DFT results

## HfTi3Si4 (Pmmm)
GGA-PBE results
mean density of states in a window of roughly ±0.2 eV centred on EF: 0.538 states/eV per atom

## LaAuAl (P63/mmc)
GGA-PBE results
mean density of states in a window of roughly ±0.2 eV centred on EF: 0.972 states/eV per atom

## niobium tungsten oxide (NbWO4) (#119)
LDA results
mean density of states in a window of roughly ±0.2 eV centred on EF: 0.225 states/eV per atom

## Ga3PSb2 (#156), same cell size and shape as In3PSb2
r²SCAN results
mean density of states in a window of roughly ±0.2 eV centred on EF: 0.061 states/eV per atom

## hcp gold (#194), (11-20) biaxial strain, ε∥ = +1.6%, ε⊥ = 0
r²SCAN results
remark: doubtful
mean density of states in a window of roughly ±0.2 eV centred on EF: 0.290 states/eV per atom

## thallium aluminum arsenide (TlAlAs2) (#123), P = 1.5 GPa
revPBE results
remark: doubtful
mean density of states in a window of roughly ±0.2 eV centred on EF: 0.397 states/eV per atom

## Ba3Cd3SiGe2 (#155)
GGA-PBE results
mean density of states in a window of roughly ±0.2 eV centred on EF: 0.340 states/eV per atom

## ScAg2Cd intermetallic (#225)
WC results
mean density of states in a window of roughly ±0.2 eV centred on EF: 0.621 states/eV per atom
mean carrier speed at the Fermi energy: 5.295 10⁵ m/s

## In5Sn intermetallic (#155), -1% (0001) biaxial strain
r2SCAN+rVV10+SOC results
remark: doubtful: the k-mesh, or the interpolation on it, may be too coarse
mean density of states in a window of roughly ±0.2 eV centred on EF: 0.486 states/eV per atom

## MgGeSi2N4 (#82)
revTPSS results
remark: doubtful
mean density of states in a window of roughly ±0.2 eV centred on EF: 0.054 states/eV per atom

## hexagonal molybdenum monophosphide, P = 2.5 GPa
GGA-PBE results
mean density of states in a window of roughly ±0.2 eV centred on EF: 0.396 states/eV per atom
mean carrier speed at the Fermi energy: 6.122 10⁵ m/s

## TiNiGeSi (Pm), +3% uniaxial strain along [100], other dimensions held
TPSS results
mean density of states in a window of roughly ±0.2 eV centred on EF: 0.588 states/eV per atom

## Li2InSn intermetallic (#225), P = 2 GPa
LDA results
remark: doubtful
mean density of states in a window of roughly ±0.2 eV centred on EF: 0.261 states/eV per atom
mean carrier speed at the Fermi energy: 11.67 10⁵ m/s

## elemental sulfur (S) (#12)
GGA-PBE results
remark: doubtful: the k-mesh, or the interpolation on it, may be too coarse
mean density of states in a window of roughly ±0.2 eV centred on EF: 0.164 states/eV per atom
mean carrier speed at the Fermi energy: 5.708 10⁵ m/s

## barium strontium aluminum germanide (BaSrAl7Ge) (#99), (001) biaxial strain, ε∥ = +3%, ε⊥ = 0
GGA-PBE results
mean density of states in a window of roughly ±0.2 eV centred on EF: 0.352 states/eV per atom
E(ε) − E(0): 13.38 meV/atom
average in-plane stress (σxx + σyy)/2 (tensile > 0): 3.025 GPa

## hcp Ru (P63/mmc), -3.6% biaxial strain in the (11-20) plane, other dimensions held
GGA-PBEsol results
mean density of states in a window of roughly ±0.2 eV centred on EF: 0.706 states/eV per atom
mean carrier speed at the Fermi energy: 7.197 10⁵ m/s
E(ε) − E(0): 105.7 meV/atom
average in-plane stress (σxx + σyy)/2 (tensile > 0): -38.24 GPa